First-principles data

formula & system & functional & remark & result \\
\hline
the gas-phase dissociative ionization e⁻ + Nb(vinyl)Cl4 → NbCl4 + C2H3⁺ + 2 e⁻ & - & PBE0-D3(BJ)//ωB97X-D3(BJ) & not checked against measurements & thermochemical threshold at 0 K 10.67 eV \\
tungsten adatom on a free-standing trigonal-prismatic (2H) MoTe$_2$ monolayer & - & rev-vdW-DF2 & the same atoms are lower as another defect; not checked against measurements & binding energy of the free neutral atom to the sheet (positive if bound) 1.76 eV \\
amorphous Si3N4 with 4.3 NH2 and 4.3 NH per nm² & reaction Mo(cht)(CO)3 → Mo(cht)(CO)2* + CO (Mo(cht)(CO)3 = tricarbonyl(cycloheptatriene)molybdenum) at a full inhibitor layer of butanal (bound by butanal → C4H8O*; 0.9 per nm²), 1.16 nm² cell, gas at 10 Pa & transition-state theory on ωB97M-V//r2SCAN+rVV10 & not checked against measurements; its edge-sharing tetrahedra may be unusually reactive; one patch of a glass that a learned potential made; the slab has a lower form; with estimated vibrations & −k$_B$ d ln k$_{des}$/d(1/T) of the gaseous product at 250 °C 0.16 eV; log10(k$_{des}$/s⁻¹) of the gaseous product at 250 °C 12.1 \\
amorphous InGaZnO_x (In/Ga/Zn molar ratio 4/1/1) & In atom (neighbours O at 2.05, 2.06, 2.13, 2.24 and 2.55 Å; nearest metal In at 3.40 Å; 2.56 Å from the defect) at interstitial H (charge 0; as H on metal; nearest metals In at 2.2 Å, In at 2.6 Å, Ga at 2.6 Å, In at 2.7 Å and In at 3.0 Å) & r²SCAN & a learned potential made the glass; the structure isn't a minimum in HSE06; this form is never the stable one in HSE06 & l = 0 component of the spin population in the atom's PAW augmentation sphere -0.003 electrons; p component of the local spin magnetization in the PAW sphere -0.002 electrons; spin-up minus spin-down d occupation in the atom's PAW sphere 0.002 electrons \\